Q: What does HSE06 give for Ag<sub>5</sub>Te<sub>2</sub>Se (C2/c)?
A: The theoretical band gap is 0.00 eV.

Q: What does PBEsol give for a (001) film of WNiSi (about 10 Å thick (on the ordered crystal's own axes), with Mo for the outermost W)?
A: The density of states within about 0.2 eV of the Fermi level is 0.627 states/eV per atom.

Task: estimate the mTASK result for Pd<sub>3</sub>Ni (I4/mmm).
Answer: density of states within about 0.4 eV of the Fermi level 1.040 states/eV per atom, spin polarisation near the Fermi level -63.48 % and largest spin moment on one atom 1.162 μB

Task: estimate the r2SCAN result for a (101)-oriented surface of Ga<sub>2</sub>Sn<sub>2</sub>Bi (I4/mmm) (3.8 Å film) (remark: doubtful).
Answer: shortest distance between two atoms 2.612 Å

Q: What does SG4 give for CaPb<sub>4</sub>Te<sub>2</sub>Se<sub>3</sub> (Cm) (remark: doubtful)?
A: The electron effective mass is 0.19 electron masses.

Task: estimate the HSE06 result for Fe<sub>Ni</sub> in Ni<sub>2</sub>As (Fm-3m) (1 in 16) (remark: doubtful: it includes the strain energy of another functional's geometry).
Answer: substitution energy -0.43 eV

Q: What does HSE03 give for a (100)-oriented surface of Zr<sub>3</sub>FeCu (C2/m) (11.8 Å film)?
A: The density of states within about 0.2 eV of the Fermi level is 0.702 states/eV per atom.

Q: What does r2SCAN give for I substituting for Br in Cs2GeCl5Br (I4mm) (1 in 4)?
A: The lattice constant a is 7.500 Å, the lattice constant c is 10.25 Å, the mean distance from the doped site to its nearest neighbour is 2.718 Å and the change in volume per atom is 1.548 %.

Task: estimate the r2SCAN result for Ge substituting for Ga (site 1 of 2) in In5Ga2As7 (R3m) (16.7% Ge).
Answer: theoretical gap between filled and empty levels 0.000 eV

Q: What does rVV10 give for a neutral Zr vacancy (13-fold site) in Zr3Te2 (I4/mmm) (25-atom cell)?
A: The density of states within about 0.4 eV of the Fermi level is 0.832 states/eV per atom.

Q: What does HSE06 give for Ag<sub>Pd</sub> in half-Heusler DyPdBi (1 in 8) (remark: doubtful: it includes the strain energy of another functional's geometry)?
A: The substitution energy is -9.96 eV.

Task: estimate the r2SCAN result for Y2FePt3Si4 (C222).
Answer: lattice constant a 5.747 Å, lattice constant b 5.751 Å and lattice constant c 9.993 Å

Q: What does LDA give for a (110)-oriented surface of CoGaGe (F-43m) (7.9 Å film) (remark: doubtful: it includes the strain energy of another functional's geometry)?
A: The surface energy is 1.47 J/m².

Q: What does HISS give for a sheet of NiSe2 (P-3m1) (5 layers) (remark: doubtful: this k-mesh is coarse for a metal)?
A: The work function is 5.26 eV.

Q: What does LDA give for Sr<sub>2</sub>Cu<sub>7</sub>AgAs<sub>4</sub> (C2/m) (close pair) (remark: doubtful: it includes the strain energy of another functional's geometry)?
A: The interaction energy of the pair (negative for attraction) is -0.004 eV.

Task: estimate the PBEsol result for Co2Ni2Ru3 (Cm).
Answer: lattice constant a 4.478 Å, lattice constant b 2.586 Å, lattice constant c 14.43 Å, density 10.76 g/cm³, mean distance to the nearest neighbour 2.499 Å and mean distance from Ru to its 12 nearest neighbours 2.582 Å